[r2SCAN] CoSi2 on AlAs(001): energy per unit interface area = 1.64 J/m²
[r2SCAN] CaSi on ZnSe(110): energy per unit interface area = -1.74 J/m²
[r2SCAN] NiSi contact on In2AsP(001): energy per unit interface area = 1.26 J/m²
[r2SCAN] Y3Si5 contact on Si(100), with Hf segregated at the interface: energy per unit interface area = 0.715 J/m²
[r2SCAN] PdGe contact on SiGe(100): energy per unit interface area = 0.938 J/m²
[r2SCAN] Ni3Ge on Si(111): energy per unit interface area = -0.282 J/m²
[r2SCAN] Na contact on CdS(10-10): energy per unit interface area = -2.40 J/m²
[r2SCAN] Ti3SiC2 contact on GaP(100): energy per unit interface area = -0.881 J/m²
[r2SCAN] NbGe2 contact on GaAs(100): energy per unit interface area = 1.14 J/m²
[r2SCAN] In contact on AlP(110): energy per unit interface area = 0.531 J/m²
[r2SCAN] Al contact on AlP(001): energy per unit interface area = 1.08 J/m²
[r2SCAN] Pd contact on BAs(001): energy per unit interface area = -0.374 J/m²
[r2SCAN] Au contact on Si(111): energy per unit interface area = 0.468 J/m²
[r2SCAN] Cd on Ge(110): energy per unit interface area = 0.637 J/m²
[r2SCAN] ZrSi2 on CdS(10-10): energy per unit interface area = 0.358 J/m²
[r2SCAN] Pd2Si contact on AlAs(110): energy per unit interface area = 1.04 J/m²